Calculations on CoNiBe2 [Fm-3m] (spin-orbit: if heavy) with phonons alone in r2SCAN, at 300 K yield a ρph(300 K) of 3.37 micro-ohm cm and a conduction-electron mean free path at 300 K calculated with r2SCAN plus any correction for spin-orbit interaction of 26.2 nm.
With phonons alone in r2SCAN, at 300 K, we obtain for trigonal ScTi₂N₃ [P3̄m1, trigonal] (spin-orbit: if heavy) a ρph(300 K) of 27.33 micro-ohm cm and a conduction-electron mean free path at 300 K calculated with r2SCAN plus any correction for spin-orbit interaction of 4.8 nm.
With phonons alone in PBEsol, with the spins held in order, at 300 K, we obtain for rhombohedral GdMnNi₃Cu [R3m, rhombohedral] a ρph(300 K) of 21.52 micro-ohm cm and an electron mean free path due to electron-phonon scattering at 300 K of 12.2 nm.
In the lab, CoSi2 (Fm-3m) shows a resistivity of 15 μΩ cm (fluorite, 298 K, approximate). With phonons alone in r2SCAN, at 300 K, we obtain for fluorite-type CoSi2 [Fm-3m] (spin-orbit: if heavy) a ρph(300 K) of 9.02 micro-ohm cm and a conduction-electron mean free path at 300 K calculated with r2SCAN plus any correction for spin-orbit interaction of 11.0 nm.
Calculations on tetragonal Fe₅Co₅Al₆Si₄ [I4̄, tetragonal] (spin-orbit: if heavy) with phonons alone in r2SCAN, at 300 K yield a ρph(300 K) of 2.48 micro-ohm cm and a conduction-electron mean free path at 300 K calculated with r2SCAN plus any correction for spin-orbit interaction of 118.7 nm.
Calculations on Sc3ZrN4 [Pm-3m] (spin-orbit: if heavy) with phonons alone in r2SCAN, at 300 K yield a ρph(300 K) of 11.74 micro-ohm cm and a conduction-electron mean free path at 300 K calculated with r2SCAN plus any correction for spin-orbit interaction of 16.4 nm.
Calculations on hexagonal Fe₃ZnSn₂ [P6/mmm, hexagonal] with phonons alone in PBEsol, with the spins held in order, at 300 K yield a ρph(300 K) of 47.35 micro-ohm cm and an electron mean free path due to electron-phonon scattering at 300 K of 4.1 nm.
With phonons alone in r2SCAN, at 300 K, we obtain for trigonal Sc₆C₂O₂N [P3̄m1, trigonal] (spin-orbit: if heavy) a ρph(300 K) of 28.85 micro-ohm cm and a conduction-electron mean free path at 300 K calculated with r2SCAN plus any correction for spin-orbit interaction of 8.7 nm.
Calculations on hexagonal Ti₅Si₃B [P6₃/mcm, hexagonal] (spin-orbit: if heavy) with phonons alone in r2SCAN, at 300 K yield a ρph(300 K) of 78.93 micro-ohm cm and an electron mean free path λ (300 K) of 2.2 nm.
With phonons alone in r2SCAN, at 300 K, we obtain for Zr2B2C [R-3m] (spin-orbit: if heavy) a ρph(300 K) of 7.76 micro-ohm cm and a conduction-electron mean free path at 300 K calculated with r2SCAN plus any correction for spin-orbit interaction of 35.8 nm.
With phonons alone in r2SCAN, at 300 K, we obtain for hexagonal Zr₂GaN [P6₃/mmc, hexagonal] (spin-orbit: if heavy) a ρph(300 K) of 29.10 micro-ohm cm and a conduction-electron mean free path at 300 K calculated with r2SCAN plus any correction for spin-orbit interaction of 6.6 nm.
With phonons alone in r2SCAN, at 300 K, we obtain for cubic Li₈NiPd₃Si₄ [P4̄3m, cubic] (spin-orbit: if heavy) a ρph(300 K) of 12.70 micro-ohm cm and a conduction-electron mean free path at 300 K calculated with r2SCAN plus any correction for spin-orbit interaction of 8.1 nm.